Simulation summary

Compound  Symmetry  Functional  V/N [A^3/atom]
CsCoPu₂S₄  Cmcm, orthorhombic  r²SCAN  25.3
La₂IrAu₃Ge₄  P4mm, tetragonal  r²SCAN  20.4
Mg₈RuPt₂  Immm, orthorhombic  r²SCAN  17.8
Sr4Mg3Al5  P63/mmc  r²SCAN  26.3